DFT results

At the DFT (r2SCAN) level, Sr₇Tc₉O₂₇ in P-31m, No. 162 shows a net magnetization of 0.0 Bohr magnetons per atom.
According to r²SCAN+U, PtAu₂CrO₆ in Cccm, No. 66 (remark: the magnetic order is undecided) has a net magnetization of 0.2 Bohr magnetons per atom.
At the DFT (r2SCAN) level, CaBi₂O₆ in P4₂/mnm, No. 136 shows a net magnetization of 0.0 Bohr magnetons per atom.
At the r²SCAN+rVV10 level, Au2HfS3 in P1 shows a net magnetization of 0.0 Bohr magnetons per atom.
At the r²SCAN+U level, Cu2Au2TiO4 in R-3m (remark: the magnetic order is undecided) shows a net magnetization of 0.0 Bohr magnetons per atom.
At the DFT (r2SCAN) level, Cr₂InC in P6₃/mmc, No. 194 shows a net magnetization of 0.0 Bohr magnetons per atom.
At the DFT (r2SCAN) level, CaRu₂Se₅ in P2₁, No. 4 shows a net magnetization of 0.0 Bohr magnetons per atom.
At the DFT (r2SCAN) level, AuF in C2/m, No. 12 shows a net magnetization of 0.0 Bohr magnetons per atom.
At the DFT (r2SCAN) level, TiVN₂ in C2/c, No. 15 shows a net magnetization of 0.0 Bohr magnetons per atom.
At the DFT (r2SCAN) level, MgHfN2 in I41/amd shows a net magnetization of 0.0 Bohr magnetons per atom.
According to r²SCAN+rVV10, Cu₂CdSiS₄ in I-42m, No. 121 has a net magnetization of 0.0 Bohr magnetons per atom.
According to DFT (r2SCAN), RuSiO4 in P21 has a net magnetization of 0.0 Bohr magnetons per atom.